DFT results

HSE06 on r2SCAN+rVV10 geometries gives the AcBbA BcCaB configuration of double-layer In2S3 (α-In2Se3 structure type, inner cations tetrahedral, outer cations octahedral) (site order: bottom to top, uppercase = anion) (remark: not checked against measurements; a layer's own planes slip at some shifts, so it may keep its form only by symmetry) a top of the valence band at 0.25 of the distance from Γ to M referred to the vacuum level above of -7.724 eV, a fraction of the VBM state localized on layer 1 from the bottom of 100 %, a fraction of the VBM state localized on layer 2 from the bottom of 0.00 %, a Γ-valley conduction band edge Ec relative to the vacuum level on the upper side of -5.879 eV, a contribution of layer 1 from the bottom to the conduction band minimum of 47 % and a contribution of layer 2 from the bottom to the conduction band minimum of 53 %.
PBE0-D3(BJ)/SMD//B3LYP-D4 gives the aqueous-phase H2O2 oxidation of the Si(SiH3)F2-SiH3 cluster model of Si at its Si-Si bond (3 extra explicit H2O, [etchant] = 1 M, multistep oxidation pathway) (remark: this method missed its lab check) a free energy of the pre-reaction complex with respect to the isolated reactants at 25 °C of 26.9 kJ mol⁻¹, a ΔG at 25 °C from the separated reactants to the first transition state (Si–O bond formation with hydrogen transfer) of 37.4 kJ mol⁻¹, a free energy ΔG of the reaction intermediate referenced to infinitely separated reactants (adduct, 25 °C) of 37.5 kJ mol⁻¹, a second transition-state free energy at 25 °C for silicon–oxygen bond formation with hydrogen transfer and cleavage of the Si–Si and O–O bonds, referenced to infinitely separated reactants of 53.1 kJ mol⁻¹ and a ΔG(separated reactants → product complex) at 25 °C of -499.1 kJ mol⁻¹.
r2SCAN on r2SCAN+rVV10 geometries gives a protonic defect (H⁺ bound to N) at the 180° domain wall parallel to (21-30) in wurtzite GaN (kinked IDB*, kink spacing 2½ cells, migrating by kink motion, charge state +1, one defect per 87 Å² of wall) (remark: not checked against measurements; uncorrected for its images' field, which can attract the wall) an easier-direction activation barrier for a domain-wall step across the defect of 0.787 eV, a migration barrier for the domain-wall step through the defect, harder direction of 0.789 eV, an overall barrier to wall passage through the defect, lower-barrier direction of 1.715 eV and an Ea for domain-wall motion past the defect (overall, hard direction) of 1.777 eV.
transition-state theory on HSE06-D3(BJ)//r2SCAN+rVV10 gives the reaction SiCl4(g) → SiCl3* + Cl* (dissociative adsorption) at the two atoms of one dimer (bare Ge and bare Ge) on Si(001)-(2×1):H surface, apart from the reacting sites (2.36 nm² simulation cell) (remark: r2SCAN+rVV10 missed its lab check on barriers) a log10 of the rate constant in s⁻¹ from the adsorbed state at 800 °C of 9.5 and a log10 of the rate constant in s⁻¹ from the adsorbed state at 1000 °C of 9.9.
HISS + one-dimensional multiphonon theory with HSE06 coupling gives S(O) in monoclinic zirconia (O site, CN = 3 (Zr), d_avg = 2.09 Å, M = 0 μB (q = +6), 1 μB (q = +5), metastable at q = +5) (remark: it has rearranged away from the named sites; one charge is never the lowest (negative U); an unsure charge correction; from an extrapolated curve; near or past the s-wave limit, so it only shows fast capture; such values missed their lab check badly, and real capture can be far faster) an electron trapping cross-section at 300 K, direct multiphonon mechanism, trap charge +6 before capture of 4.8e-14 cm².
RPBE + harmonic transition-state theory on rescaled r2SCAN geometries and vibrations predicts that migration of the H interstitial in Ni2Al3 (space group P-3m1) (excluding tunneling effects, slowest principal axis of D, little anisotropy) (remark: not checked against measurements) has a log₁₀[D(100 °C)/(m² s⁻¹)] of -13.7, a log₁₀[D(400 °C)/(m² s⁻¹)] of -10.2, a log₁₀[D(800 °C)/(m² s⁻¹)] of -8.7, a diffusion activation energy Q (from the slope of the Arrhenius plot at 400 °C) of 0.57 eV and a base-10 logarithm of the Arrhenius prefactor for diffusion in m²/s at 400 °C of -5.9.
r2SCAN+rVV10 gives polar orthorhombic ZrO2 (space group 29) with cation-site Sr at 6.25% and compensating O vacancies on 3.12% of the O sublattice ((001) growth plane, +2% biaxial strain, disorder represented by a single quasi-random Zr30Sr2O62 supercell) (remark: not checked against measurements) an average clamped static dielectric constant of 28.3, a through-thickness static dielectric constant at fixed strain of 30.9, a ⟨ε∞⟩ of 4.91, a static dielectric constant for E ∥ a (long axis), clamped cell of 24.0, a static dielectric tensor component ε22 at constant strain of 29.9 and a low-frequency dielectric constant along [001], the polar axis, at constant strain of 30.9.
r2SCAN-D4//ωB97X-D3(BJ) gives the dissociation of GeH(NH2)3 into Ge(NH2)3 and H in the gas phase (remark: not checked against measurements) a D_0 of 3.23 eV.
harmonic transition-state theory on rev-vdW-DF2 predicts that the elementary step NH3* + F* → NH2* + HF* on Al/Co-terminated CoAl(110) (remark: this method missed its lab check on barriers) has a log10 of the reverse reaction rate per site in s⁻¹ at unit coverages and 300 °C of 10.3.
DFT (r2SCAN) gives O-site vacancy in 1:1 In:Zn amorphous oxide (cation atomic ratio) (sample-averaged) (remark: a learned potential made the glass; not checked against measurements; the RPA puts such levels lower in energy; some of its traps are shallow in r2SCAN, and may ionise in a larger cell) an Ec − E(+2/0), lowest-energy site for each charge state of -0.55 eV.
HSE06 (partly with r2SCAN force constants) + T-matrix and Boltzmann transport gives Si on Be's site in wurtzite BeO (space group P63mc) (charge +2, no free-carrier scattering, 1e20 defects/cm³, averaged over directions) (remark: the same calculation in r2SCAN missed its lab check on dopants that give free carriers; the defect's scattering is probably a little low) a LTC at 300 K with the defect modelled solely by changes in interatomic force constants of 246 W/m·K.
binary-encounter-Bethe (BEB) theory on Hartree-Fock orbitals with an ωB97M-V threshold gives gaseous InH2Br (name: bromodihydridoindium) (remark: not checked against measurements) a Maxwellian EII rate coefficient at kT_e = 2 eV of 3e-16 m³/s, a Maxwellian EII rate coefficient at kT_e = 3 eV of 2.5e-15 m³/s, a Maxwellian EII rate coefficient at kT_e = 5 eV of 1.5e-14 m³/s and a Maxwellian EII rate coefficient at kT_e = 10 eV of 7.2e-14 m³/s.
r2SCAN+rVV10 gives one CO molecule in hydrogenated amorphous carbon (a-C:H, 36 at.% H, C96H54 cell) (static geometry at the minimum-energy site of one simulation cell, centre 2.64 Å from the closest atom of the guest-free glass, closest contact O···H = 2.67 Å) (remark: the glass is a bond-switching model; for the intact gas, which may also react with the glass) a maximum guest harmonic frequency in the frozen-host approximation of 2170 1/cm, a harmonic vibrational frequency of the guest's 2nd highest mode with the glass atoms frozen of 110 1/cm, a 3rd highest harmonic frequency from the guest-only partial Hessian of 90 1/cm, a 4th highest harmonic eigenfrequency of the guest with the glass immobilised of 80 1/cm, a 5th highest harmonic eigenfrequency of the guest with the glass immobilised of 50 1/cm and a 6th highest harmonic eigenfrequency of the guest with the glass immobilised of 40 1/cm.
r2SCAN molecular dynamics predicts that one impact of a neutral 50 eV Ar atom on bare Si(100), with buckled dimers (p(2×2)) (incident along the normal, aimed at a point 0.1 Å from the highest Si atom, on a line that passes 0.10 Å from Si at the top and 1.82 Å from Si 1.4 Å below the top, slab at 0 K, depths below the host's highest atom, negative above it) (remark: one trajectory, not a mean) has a nearest-neighbor distance of the projectile at t = 0.8 fs of 3.78 Å, a nearest-neighbor distance of the projectile at t = 5 fs of 3.13 Å, a nearest-neighbor distance of the projectile at t = 9.2 fs of 2.49 Å, a nearest-neighbor distance of the projectile at t = 13.5 fs of 1.86 Å, a nearest-neighbor distance of the projectile at t = 18.1 fs of 1.37 Å and a nearest-neighbor distance of the projectile at t = 19.2 fs of 1.35 Å.
LAK with a full core hole on r2SCAN geometries predicts that an O atom (neighbours Zn at 1.79 Å (which has 3 O), In at 2.06 Å (5 O), In at 2.06 Å (5 O); 3.19 Å from the defect) at an O vacancy (charge +2; the missing O was bonded to 2 In, 1 Ga and 1 Zn; nearest metals In at 2.1 Å, In at 2.3 Å, Ga at 2.4 Å, Zn at 2.9 Å and Ga at 3.3 Å) in amorphous 3:1:2 indium-gallium-zinc oxide (remark: such values missed their lab check; a learned potential made the glass; includes a lasting rearrangement of the glass) has an oxygen K-edge absorption threshold shift ΔE relative to the same atom in the absence of the defect of -0.04 eV and a centre-of-gravity shift of the O K-edge absorption spectrum with respect to the same atom in the defect-free cell of 0.21 eV.
DFT (LDA) gives wz-AlN with a cation-site La concentration of 8.33% ((0001) growth plane, -1% biaxial strain, disorder represented by a single quasi-random Al44La4N48 supercell) (remark: the same calculation in r2SCAN+rVV10 missed its lab check) an εxx^∞ (x ⊥ c) of 5.01 and an electronic dielectric constant along [0001] of 5.20.